{"formula": "AgCuPd", "sg": "I4mm, No. 107", "xc": "r2SCAN", "ΔE_f [eV/atom]": 0.0}
{"formula": "Cu₂PtMg₃Y₃", "sg": "P6̄2m, No. 189", "xc": "r2SCAN", "ΔE_f [eV/atom]": -0.5}
{"formula": "Au₄PtPd₇", "sg": "P1̄, No. 2", "xc": "r2SCAN", "ΔE_f [eV/atom]": 0.0}
{"formula": "TaAmF₇", "sg": "P2₁/m, No. 11", "xc": "r2SCAN", "ΔE_f [eV/atom]": -3.7}
{"formula": "C₁₇H₁₅ClO₅", "sg": "P1̄, No. 2", "xc": "r2SCAN+rVV10", "ΔE_f [eV/atom]": -0.3}
{"formula": "Ir₅Ru₂Ni₂", "sg": "P1̄, No. 2", "xc": "r2SCAN", "ΔE_f [eV/atom]": 0.0}
{"formula": "Y2MgRu5B2", "sg": "P4/mbm", "xc": "r2SCAN", "ΔE_f [eV/atom]": -0.3}
{"formula": "CoY₂Si₂", "sg": "C2/m, No. 12", "xc": "r2SCAN", "ΔE_f [eV/atom]": -0.8}